Computed values

| compound | space group | functional | shear modulus [GPa] | Young's modulus [GPa] |
|---|---|---|---|---|
| orthorhombic Li₃Mg₂NbO₆ | Fddd | r2SCAN | 92 | 221 |